Computed values

With RPBE, we obtain for Ti2GaGe3 (titanium gallium germanide) (Amm2) (remark: −0.06 eV on another face) a RPBE ΔE_ads(*H) of 0.34 eV.

Calculations on CuAu-I ordered InGaAs2 (112) (P-4m2) with RPBE (remark: relaxed again to a volume 9% larger than its try's) yield a RPBE ΔE_ads(*H) of 0.65 eV.

With RPBE, we obtain for the (11-1) surface of Co4MnS8 (C2/m) a RPBE ΔE_ads(*H) of 0.06 eV.

Calculations on the (130) surface plane of ThGe2 (thorium germanide) (Cmmm) with RPBE yield a RPBE ΔE_ads(*H) of -0.29 eV, a ΔE_OH* (RPBE) of -1.61 eV and a RPBE-calculated ΔE_ads(H) − ΔE_ads(OH) of 1.33 eV.

Calculations on the (100) surface plane of Pt5P2 (platinum phosphide) (C2/c) with RPBE yield a RPBE ΔE_ads(*H) of -0.16 eV, a ΔE_CH3* (RPBE) of 0.36 eV and a RPBE-calculated ΔE_ads(H) − ΔE_ads(CH3) of -0.52 eV.

Calculations on chalcopyrite BeSnP2 (110) with RPBE yield a RPBE ΔE_ads(*H) of -0.55 eV.

With RPBE, we obtain for the (10-10) surface plane of LuFe4B (lutetium iron boride) (P6/mmm) a RPBE ΔE_ads(*H) of -0.781 eV.

Calculations on the (101) surface of SrAg8In4 (I4/mmm) with RPBE (remark: relaxed again to a volume 9% larger than its try's) yield a RPBE ΔE_ads(*H) of 0.17 eV.

Calculations on the (102) surface of ZrCuSiAs (P4/nmm) with RPBE yield a RPBE ΔE_ads(*H) of -0.57 eV, a ΔE_CH3* (RPBE) of 0.30 eV and a RPBE-calculated ΔE_ads(H) − ΔE_ads(CH3) of -0.87 eV.

Calculations on the Y-Mg-Pd compound YMgPd (P-62m) with RPBE yield a RPBE ΔE_ads(*H) of -0.798 eV.

Calculations on Sc5GeTe4 (001) (I4/m) with RPBE yield a RPBE ΔE_ads(*H) of 0.26 eV.

With RPBE, we obtain for Ba6Ru3O12Cl2 (11-20) (P-3m1) a RPBE ΔE_ads(*H) of -1.02 eV, a ΔE_CH3* (RPBE) of 0.23 eV and a RPBE-calculated ΔE_ads(H) − ΔE_ads(CH3) of -1.25 eV.

Calculations on the (100) surface plane of ZrS2 (zirconium sulfide) (Fd-3m) with RPBE yield a RPBE ΔE_ads(*H) of 0.10 eV.

Calculations on the Ca-In-Bi compound CaIn2Bi (P4/mmm) with RPBE (remark: +0.53 eV on another face) yield a RPBE ΔE_ads(*H) of 0.32 eV.

Calculations on the (102) surface of CdIn2SiAs4 (I-42m) with RPBE (remark: relaxed again to a volume 8% larger than its try's) yield a RPBE ΔE_ads(*H) of 0.00 eV.

With RPBE, we obtain for low-temperature Mn4Al11 (111) a RPBE ΔE_ads(*H) of -0.35 eV, a RPBE ΔE_ads(*N) of -0.86 eV and a RPBE adsorption energy difference E_ads(H) − E_ads(N) of 0.508 eV.

Calculations on L10 PdZn (101) (P4/mmm) with RPBE yield a RPBE ΔE_ads(*H) of -0.04 eV.

Calculations on the (114) surface plane of Ti-Pt compound TiPt7 (I4/mmm) with RPBE yield a RPBE ΔE_ads(*H) of -0.41 eV, a ΔE_OH* (RPBE) of -0.537 eV and a RPBE-calculated ΔE_ads(H) − ΔE_ads(OH) of 0.13 eV.

With RPBE, we obtain for CuSn2Sb3 (copper tin antimonide) (Cc) (remark: −0.27 eV on another face) a RPBE ΔE_ads(*H) of 0.04 eV.

Calculations on the (0001) surface plane of Cs-Pd-Au compound Cs2Pd2Au (R-3m) with RPBE yield a RPBE ΔE_ads(*H) of 0.14 eV, a RPBE ΔE_ads(*S) of -0.783 eV and a RPBE adsorption energy difference E_ads(H) − E_ads(S) of 0.92 eV.

With RPBE, we obtain for the (110) surface plane of Ta-Nb-Ru compound Ta2Nb2Ru (I4/mmm) a RPBE ΔE_ads(*H) of -0.86 eV, a ΔE_OH* (RPBE) of -1.64 eV and a RPBE-calculated ΔE_ads(H) − ΔE_ads(OH) of 0.78 eV.

Calculations on the (30-2) surface plane of Hf-Ti-Ga compound Hf2Ti3Ga4 (P2_1/c) with RPBE yield a RPBE ΔE_ads(*H) of -1.091 eV.

Calculations on the (100) surface plane of GaTa4Se8 (gallium tantalum selenide) (F-43m) with RPBE yield a RPBE ΔE_ads(*H) of 0.32 eV.

With RPBE, we obtain for the (114) surface plane of Ce3Pd4Si4 (cerium palladium silicide) (Immm) a RPBE ΔE_ads(*H) of -0.41 eV, a RPBE ΔE_ads(*S) of -2.10 eV and a RPBE adsorption energy difference E_ads(H) − E_ads(S) of 1.69 eV.

Calculations on the (114) surface of Ni5Zn2Sb (I4/mmm) with RPBE yield a RPBE ΔE_ads(*H) of -0.643 eV.

With RPBE, we obtain for the (101) surface of Mg3AgAu6 (P21/m) a RPBE ΔE_ads(*H) of 0.174 eV, a ΔE_CO* (RPBE) of -0.05 eV and a RPBE-calculated ΔE_ads(H) − ΔE_ads(CO) of 0.22 eV.

Calculations on the (011) surface plane of La-Co-Pd compound La6CoPd2 (P2_1/c) with RPBE yield a RPBE ΔE_ads(*H) of -0.65 eV.

With RPBE, we obtain for the Ca-Zr-Ir compound CaZr2Ir2 (P4/mbm) (slab: large) a RPBE ΔE_ads(*H) of -0.882 eV.

With RPBE, we obtain for Cu2ZnSnTe2Se2 (100) (C2) a RPBE ΔE_ads(*H) of 0.97 eV.

With RPBE, we obtain for the (0001) surface of SnSb3 (R-3m) a RPBE ΔE_ads(*H) of 0.245 eV, a ΔE_CO* (RPBE) of -0.01 eV and a RPBE-calculated ΔE_ads(H) − ΔE_ads(CO) of 0.25 eV.

Calculations on the (112) surface plane of La-Zn-Ga compound La2Zn3Ga5 (P-4m2) (slab: large) with RPBE yield a RPBE ΔE_ads(*H) of -0.148 eV, a ΔE_CO* (RPBE) of -0.45 eV and a RPBE-calculated ΔE_ads(H) − ΔE_ads(CO) of 0.30 eV.

Calculations on the (100) surface plane of LaCu2Sb2 (lanthanum copper antimonide) (P4/nmm) (slab: large) with RPBE yield a RPBE ΔE_ads(*H) of -0.521 eV.